First-principles data

BaMn$_2$Ge$_2$ (space group I4/mmm) was studied in HSEsol, where its calculated band gap equals 0.00 eV.
Ca$_3$Ag$_2$ (100) (space group P4/mbm) (12.0 Å thick) was studied in DFT-HSE06, where its calculated band gap equals 0.00 eV.
A sheet of Hf2Pt2S3Se5 (space group Cm) (1 layer) was studied in optB88-vdW, where its calculated band gap equals 0.62 eV.
Within HISS, Ag$_2$Cu (101) (space group P4/nmm) (8.2 Å thick) is found to have a calculated band gap of 0.00 eV.
Within HSE12s, the (100) surface of Y2HfGa2 (space group P4/mbm) (18.2 Å film) is found to have a calculated band gap of 0.00 eV.
Within DFT-HSE06, Mn$_4$AlC$_2$As (11$\bar{2}$0) (space group P$\bar{6}$m2) (7.3 Å thick) is found to have a calculated band gap of 0.00 eV.
Within DFT-HSE06, KLiCu$_2$Br$_4$ (001) (space group I222) (4.2 Å thick) is found to have a calculated band gap of 4.16 eV.
Within DFT-r2SCAN, Zr$_2$Cu (110) (space group I4/mmm) (11.3 Å thick) is found to have a calculated band gap of 0.00 eV. Measurements on bulk Zr2Cu (I4/mmm) find a band gap of 0 eV (a metal, no gap).
Within HISS, Rb$_2$TeO$_2$F$_4$ (110) (space group C2/m) (10.4 Å thick) is found to have a calculated band gap of 6.29 eV.
A thin film exposing the (010) face of MgCoGa$_2$ (around 7 Å in thickness, indices relative to the ordered structure's axes, outermost Ga exchanged for Sn) was studied in HSE12s, where its calculated band gap equals 0.00 eV.
In$_3$AlGa$_2$N$_5$As (space group Cm) was studied in DFT-HSE06, where its calculated band gap equals 0.00 eV.
Within PBEsol+SOC, MnCoZn$_2$ (space group I4/mmm) is found to have a calculated band gap of 0.00 eV.